HSE12s run on aluminium diboride (P6/mmm), +3% [11-20] uniaxial strain finished: calculated band gap = 0.00 eV
PBEsol run on Al2NP (R3m), pressurized to 2 GPa finished: V/N = 14.7 Å³/atom
PBEsol+U run on Ag2CuRbSe2 (C2/m) finished: calculated direct band gap = 2.134 eV
HSE06 run on NbNiPd (Pmmn) finished: calculated band gap = 0.00 eV
r2SCAN run on Se4VZn2 (I-4), biaxial ε∥ = -1.2%, (001) plane finished: cell length a = 5.509 Å, c-axis length = 11.08 Å, volumetric mass density = 4.915 g/cm^3, ⟨dNN⟩ = 2.380 Å, min. V–1NN distance = 2.350 Å, largest V–ligand distance in the first coordination shell = 2.350 Å
PET-OMat-S (machine-learned potential) run on La2FeIr4Sn3 (P-4m2) finished: lowest ω_opt(Γ) (< 0 if imaginary) = 35.48 cm-1
optB88-vdW run on CuIn2Ni3 (P3m1), using the Au3CuIn2 cell parameters (remark: doubtful: a control may not isolate what it is meant to, or may not be quite as described) finished: magnetic moment per atom = 0.00 Bohr magnetons per atom
PET-OMat-S+D3(BJ) (machine-learned potential) run on ordered In0.5Ga0.25Al0.25N (Amm2), +0.5% [100] uniaxial strain finished: E_strain = 0.215 meV atom⁻¹, uniaxial stress σ (positive in tension) = 1.036 GPa
r2SCAN run on Co3Ge2S2 (R-3m), +6.75% shear deformation between [0001] and [1-100] finished: electronic density of states near the Fermi level (within about 0.2 eV) = 0.323 states/eV per atom, spin polarization around the Fermi energy = 84.53 %, largest single-site spin moment (m_max) = 0.514 Bohr magnetons
PET-OMat-S (machine-learned potential) run on FeSi2Ti2 (C2/m), biaxial ε∥ = -1%, (001) plane finished: V/N = 13.9 Å³/atom
r2SCAN run on Be4CdTe5 (I-4m2) finished: V/N = 24.9 Å³/atom
SevenNet-0+D3(BJ) (machine-learned potential) run on C4Se6 (P21/c), at 1 GPa finished: V/N = 19.3 Å³/atom